EAM (force field) run on Ti3W3Al2 (R32) finished: bulk elastic modulus = 180 GPa
DFT-PBEsol run on Al1 Rh1 Ru1 Ta1 (P4mm) finished: bulk elastic modulus = 236 GPa